When Si: silicon with 1 Sb added and 3 Si removed, in charge state +1, structure 5584c5 is calculated with PBEsol, the energy from the start is 0.00 eV.
We ran PBEsol on HfO2: polar orthorhombic HfO2 with 1 F, 1 Si and 1 H added, and 1 Hf removed, in charge state +2, structure 0478b2 and found that its energy from the start is -0.92 eV.